Formula  System  Theory  Remark  Result
bare Ta(110) surface  surface Ta atom (bonded to H and 10 Ta, and to 2 B of the adsorbate; level with the adsorbate-free surface's top heavy atom; one of 2 alike) beside reacted B2H6 (split into 2 × BH2 (on Ta) and 2 × H (on Ta)), surface coverage 0.81 nm⁻²  r2SCAN ΔSCF on r2SCAN+rVV10 geometries  its lab check passed, but had no case like this; other products may be lower  Ta 4f7/2 core-level binding energy (CLBE, Fermi-level reference, aligned to one measured peak) 21.93 eV; Ta 4f7/2 binding energy shift relative to the substrate peak 0.37 eV; Ta 4f7/2 initial-state shift vs. the substrate line 0.36 eV; Ta 4f7/2 core-level shift from the substrate line (final-state part only) 0.01 eV
bare θ-TaN(0001), ending in Ta  surface Ta atom (bonded to 3 N, and to O and Mo of the adsorbate; level with the adsorbate-free surface's top heavy atom; one of 2 alike) beside reacted MoO2Cl2 (split into ClMo (on Ta), 2 × O (on Ta) and Cl (on Ta)), surface coverage 1.12 nm⁻²  PBEsol ΔSCF on r2SCAN+rVV10 geometries  its lab check passed, but had no case like this; the surface is metastable, as it has a lower form; its calibration, in a metal, may not carry over; other products may be lower  Ta 4f7/2 core-level binding energy (CLBE, Fermi-level reference, aligned to one measured peak) 22.63 eV